Calculated properties

[r2SCAN+rVV10] Zn substituting for Al at the coincidence interface of Al-terminated θ-CuAl2(001) with two sheets of graphene, energetically preferred site, 1.08 nm² of interface per solute atom, supercell of 3:20 surface unit cells, rotated 15°, graphene strain 3.5% and -0.4% (remark: an idealized interface, with no sites tried inside the graphene): solute-to-nearest-Cu distance for the Zn solute = 2.48 angstrom, solute-to-nearest-Al distance for the Zn solute = 2.54 angstrom, atomic volume of the Zn solute (Voronoi) = 20.1 Å^3